First-principles data

r2SCAN on HSE06 geometries predicts that Ga_{Mg}-Li_{Mg} in magnesium monoxide (charge +1, spin 1/2, about Cs symmetry, nucleus: O with 5 Mg at 2.14 to 2.22 Å and 1 Li at 2.31 Å, with the most spin) (remark: HSE06, which gave the structure, may spread the hole too far) has a quadrupole coupling eQVzz/h of ¹⁷O of -8.46 MHz and a net spin on the atom (in its Voronoi cell) of 0.445 electrons.